Simulation summary

| Formula | Symmetry | Functional | Result |
|---|---|---|---|
| MgPtSn2 | Cmcm | r²SCAN | interband ε2 (0.5 eV) 29; interband ε2 (0.75 eV) 45; interband ε2 (1 eV) 45; interband ε2 (1.25 eV) 45; interband ε2 (1.5 eV) 34; interband ε2 (2 eV) 26 |
| rhombohedral Ag2O6TeZr | R-3 | r2SCAN shifted to the HSE06 gap | refractive index at long wavelengths 2.10; electronic permittivity 4.39; refractive index at 589 nm 2.15; birefringence at long wavelengths 0.023; birefringence at 589 nm 0.026; Abbe number 31 |
| hexagonal Ga3Ge2NiY3 | P-62m | r²SCAN | states at the Fermi level per eV per atom of its element (Y 4d) 0.56; states at the Fermi level per eV per atom of its element (Ni 3d) 0.77; states at the Fermi level per eV per atom of its element (Ga 4s) 0.069; states at the Fermi level per eV per atom of its element (Ga 4p) 0.22; states at the Fermi level per eV per atom of its element (Ge 4s) 0.031; states at the Fermi level per eV per atom of its element (Ge 4p) 0.21 |
| tetragonal AuGa | I4/mcm | r²SCAN | plasma frequency 3.66 eV; rms Fermi velocity 8.00 ×10⁵ m/s; resistivity times mean free path 32.6 ×10⁻¹⁶ Ω m²; lowest plasma frequency 3.07 eV; highest plasma frequency 4.62 eV; resistivity times mean free path along best axis 21.9 ×10⁻¹⁶ Ω m² |
| hexagonal B2CaLaPd8 | P6/mmm | r²SCAN | permittivity at 633 nm (ε1) -2.5; permittivity at 633 nm (ε2) 22 |
| Na2DyHoS4 | P2/m | r²SCAN | distance to the next valence band 0.00 eV |
| monoclinic C3Ga3Mo2Ta4 | C2/c | r²SCAN | mean Bader basin volume (Ta) 13.5 Å³; mean Bader basin volume (Mo) 14.2 Å³; mean Bader basin volume (Ga) 17.7 Å³; mean Bader basin volume (C) 10.3 Å³ |
| monoclinic CaF7V | P21/m | r²SCAN | bulk over shear modulus 2.82; longitudinal sound speed 4.56 km/s; transverse sound speed 2.24 km/s; mean sound speed 2.51 km/s; Debye temperature 326 K; minimum lattice thermal conductivity 0.96 W/(m K) |
| monoclinic C3Ti5Zr | C2/m | r²SCAN | field gradient Vzz (Zr) 17.6 ×10²¹ V/m²; field gradient's asymmetry (Zr) 0.76; quadrupole coupling size (Zr) 75.0 MHz; highest NQR line (Zr) 20.6 MHz |
| monoclinic Cu2O5Y2 | C2/m | r2SCAN+U | field gradient Vzz (Y) 5.26 ×10²¹ V/m²; field gradient's asymmetry (Y) 0.41; field gradient Vzz (Cu) -3.57 ×10²¹ V/m²; field gradient's asymmetry (Cu) 0.78; quadrupole coupling size (Cu) 19.0 MHz; highest NQR line (Cu) 10.4 MHz |
| hexagonal Al3CuNi2Sc3 | P-62m | r²SCAN | interband ε2 (3 eV) 14; interband ε2 (5 eV) 8.2 |
| Na3AcS3 | R-3 | r2SCAN+rVV10 | hole mass (in the ab plane) 6.7 m_e; hole mass (along c) 1.8 m_e |